Computed values

## AgMg₂AlSe₄(230) surface (Pmn2₁)
r²SCAN results
specific surface energy: 0.42 J/m2

## BaAl(BO3)F2 (P-62c), (11-24) surface
r²SCAN results
specific surface energy: 0.80 J/m2

## BaLa₂O₄(111) surface (Fd-3m)
r²SCAN results
remark: perhaps lowered by a distortion
specific surface energy: 0.87 J/m2

## LaHf₃N₄(01-15) surface (R-3m)
r²SCAN results
specific surface energy: 1.58 J/m2

## ZnGeAsP (I212121), (114) surface
r²SCAN results
remark: may be polar
specific surface energy: 0.90 J/m2

## V₅Pt(11-2) surface (C2/m)
r²SCAN results
specific surface energy: 2.80 J/m2

## Li3Mg5GeSb3 (R3m), (10-14) surface
r²SCAN results
specific surface energy: 0.51 J/m2

## Cu2Al6O5(BO3)4 (Cm), (100) surface
r²SCAN results
remark: may be polar
specific surface energy: 1.15 J/m2

## Zr₂Co₂In(001) surface (P4/mbm)
r²SCAN results
specific surface energy: 1.79 J/m2

## ScCoGe₃(131) surface (Cmmm), no spin
r²SCAN results
specific surface energy: 1.06 J/m2

## La₂CuSn₆(001) surface (Amm2)
r²SCAN results
specific surface energy: 0.83 J/m2

## Ca(N3)2 (Fddd), (021) surface
r²SCAN results
specific surface energy: 0.33 J/m2